Calculated properties

With DFT (r2SCAN), we obtain for a Co1 Cr3(001) slab (Cmcm) (6.0 Å thin film) (remark: doubtful: it includes the strain energy of another functional's geometry) a γ_surf of 3.0 J m-2.

With optPBE-vdW, we obtain for a neutral Ir-on-Bi antisite in IrBiO4 (P-1) (36-atom cell, from the pure elements) (remark: doubtful: it includes the strain energy of another functional's geometry) a formation enthalpy of 2.9 eV.

Calculations on the neutral V_{Ge} defect (site 1 of 3) in Ge3 Si10 Sn1 (R3m) (supercell of 42 atoms) with DFT (PBEsol) yield a density of states within about 0.4 eV of the Fermi energy of 0.134 states/eV per atom.

Calculations on Na2 Ni1 O3 (C2/m) with DFT (PBEsol) yield a calculated band-gap energy of 0.7 eV.

Calculations on Ti2SiAsTe2 (P-4m2) with rVV10 yield an incompressibility of 49 GPa.

With hybrid DFT (HSE06), we obtain for Ag3Cu2Al3 (P3m1) a density of states within about 0.4 eV of the Fermi energy of 0.255 states/eV per atom.

Calculations on a B1 Bi1 S4 Sr1(001) slab (C2/m) (14.6 Å thin film) with HSE12 yield a calculated minimum direct band gap of 3.184 eV.

Calculations on C1 Nb1 V1 (P3m1) with rev-vdW-DF2 yield a density of states within about 0.4 eV of the Fermi energy of 0.627 states/eV per atom.

With HSE06+D3(BJ), we obtain for the Bi_{Te} defect (site 4 of 4) in ordered GaTe₀.₅Se₀.₁₂₅S₀.₃₇₅ (Pm) (1-in-8 replacement) (remark: doubtful) a substitutional energy of 1.7 eV.

Calculations on a neutral Rb vacancy in Rb2NaP (P63/mmc) (32-atom cell) with DFT (PBEsol) yield a total spin moment per cell of 0.989 μB and a maximum site-projected spin moment of 0.128 μB.

Calculations on a neutral Al vacancy (12-fold site) in YRhAl5 (P4/mmm) (56-atom cell) with vdW-DF3-opt2 yield a density of states within about 0.4 eV of the Fermi energy of 0.296 states/eV per atom.

With hybrid DFT (HSE06), we obtain for Ag3 Au1 Ca2 Ge2 S4 Se4 (P2) an average distance from Au to its 2 nearest neighbors of 2.329 angstrom and an average distance from Ag to its 2 nearest neighbors of 2.501 angstrom.